| Crystal | System | Method | Remark | Result |
|---|---|---|---|---|
| clean Co(0001) | reaction MoOF4 → MoF4* + O*, 0.84 nm² supercell | optB88-vdW//r²SCAN+rVV10 | r2SCAN+rVV10 missed its lab check on barriers; a higher saddle may lie on the way; a lower path may exist; a structure isn't fully relaxed | ETS − E(separated reactants) -0.50 eV |
| a-SiO2 with an OH site density of 4.1 sites/nm² | reaction [C2H3O2]* + Mo(cht)(CO)3 → [C2H3O2]Mo(cht)(CO)2* + CO (Mo(cht)(CO)3 = tricarbonyl(cycloheptatriene)molybdenum) at a full inhibitor layer of acetic acid (bound by AcOH + OH* → C2H3O2* + H2O; 3.4 per nm²), less one molecule per cell,, 1.45 nm² supercell | ωB97M-V//r²SCAN+rVV10 | not checked against measurements; an unconfirmed saddle; one patch of a glass that a learned potential made; the slab has a lower form | ETS − E(separated reactants) 0.79 eV; energy barrier with respect to the adsorbed state 1.62 eV |